WMoC2 in P63/mmc, -1.5% biaxial strain in the (0001) plane by GGA-PBEsol → ε_⊥ (normal to the (0001) plane) 0.680 %
trigonal W2Mo2S3Se5 in P3m1, +1.5% (0001) biaxial strain by PBE+D3(BJ) → ε_⊥ (normal to the (0001) plane) -0.547 %
hexagonal BaAlBO3F2 in P-62c, -0.5% (0001) biaxial strain by GGA-PBEsol → ε_⊥ (normal to the (0001) plane) 0.434 %
hexagonal Au2AlPbO4 in P-6m2, +2% (0001) biaxial strain by GGA-PBE → ε_⊥ (normal to the (0001) plane) -1.118 %
Zn2SnSiO6 in R3, +0.8% biaxial strain in the (0001) plane by GGA-PBEsol → ε_⊥ (normal to the (0001) plane) -0.562 %
trigonal CoNiSe2 in P-3m1, -1% (0001) biaxial strain by GGA-PBEsol → ε_⊥ (normal to the (0001) plane) 1.056 %
ScGaN2 in R-3m, -1% biaxial strain in the (0001) plane by GGA-PBE → ε_⊥ (normal to the (0001) plane) 0.444 %
rhombohedral Sn3Si4Ge7 in R3m, +1.6% (0001) biaxial strain by GGA-PBE → ε_⊥ (normal to the (0001) plane) -0.591 %
hexagonal CrSi2, -2.25% (0001) biaxial strain by GGA-PBE → ε_⊥ (normal to the (0001) plane) 1.235 %
wurtzite CuCl, +3% (0001) biaxial strain by GGA-PBEsol → ε_⊥ (normal to the (0001) plane) -3.121 %
hexagonal Pt3Zn3Sn2 in P-6m2, +3% (0001) biaxial strain by GGA-PBEsol → ε_⊥ (normal to the (0001) plane) -2.821 %
InGa2SbBi2 in P3m1, +1.5% biaxial strain in the (0001) plane by r²SCAN → ε_⊥ (normal to the (0001) plane) -0.855 %
trigonal GaAlN2 in P3m1, -0.8% (0001) biaxial strain by GGA-PBE → ε_⊥ (normal to the (0001) plane) 0.376 %
dolomite CaMgC2O6 in R-3, -3.6% biaxial strain in the (0001) plane by GGA-PBEsol → ε_⊥ (normal to the (0001) plane) 4.304 %
hexagonal Ir5B4 in P6_3/mmc, +2% (0001) biaxial strain by GGA-PBEsol → ε_⊥ (normal to the (0001) plane) -3.002 %
V2WMoS8 in P-6m2, -2% biaxial strain in the (0001) plane by PBE+D3(BJ) → ε_⊥ (normal to the (0001) plane) 0.730 %
trigonal Ga4SeS3 in P3m1, -1.6% (0001) biaxial strain by PBE+D3(BJ) → ε_⊥ (normal to the (0001) plane) 0.798 %
trigonal Rb4TiPtBr12 in P-3m1, -0.8% (0001) biaxial strain by GGA-PBEsol → ε_⊥ (normal to the (0001) plane) 0.248 %
rhombohedral BiRu2AsO6 in R3, -0.5% (0001) biaxial strain by GGA-PBEsol → ε_⊥ (normal to the (0001) plane) 0.616 %
rhombohedral Ti2CN in R-3m, -2% (0001) biaxial strain by GGA-PBE → ε_⊥ (normal to the (0001) plane) 1.167 %
TaMoS4 in P-6m2, +1.2% biaxial strain in the (0001) plane by PBE+D3(BJ) → ε_⊥ (normal to the (0001) plane) -0.289 %
rhombohedral GaLaO3 in R-3c, +1.2% (0001) biaxial strain by GGA-PBE → ε_⊥ (normal to the (0001) plane) -0.750 %
trigonal In2NAs in P3m1, -1.5% (0001) biaxial strain by GGA-PBE → ε_⊥ (normal to the (0001) plane) 1.093 %
HgZnSeTe in R3m, -1.2% biaxial strain in the (0001) plane by GGA-PBE → ε_⊥ (normal to the (0001) plane) 0.826 %
trigonal InAlSb2 in P3m1, -1.2% (0001) biaxial strain by GGA-PBE → ε_⊥ (normal to the (0001) plane) 0.567 %
HgPbO3 in R32, -2% biaxial strain in the (0001) plane by r²SCAN → ε_⊥ (normal to the (0001) plane) 2.631 %
hexagonal Ti2NBr in P-6m2, +2% (0001) biaxial strain by GGA-PBEsol → ε_⊥ (normal to the (0001) plane) -0.730 %
trigonal NbW3S2Se6 in P3m1, +3.6% (0001) biaxial strain by r2SCAN+D3(BJ) → ε_⊥ (normal to the (0001) plane) -1.262 %
trigonal Cd2HgZnS4 in P3m1, -0.8% (0001) biaxial strain by r²SCAN → ε_⊥ (normal to the (0001) plane) 0.675 %
Ga2PSb in R3m, -0.5% biaxial strain in the (0001) plane by GGA-PBE → ε_⊥ (normal to the (0001) plane) 0.214 %
rhombohedral Cd3SSe2 in R3, +2% (0001) biaxial strain by r²SCAN → ε_⊥ (normal to the (0001) plane) -1.852 %
hexagonal Mg3Au in P6_3/mmc, +0.8% (0001) biaxial strain by GGA-PBE → ε_⊥ (normal to the (0001) plane) -0.292 %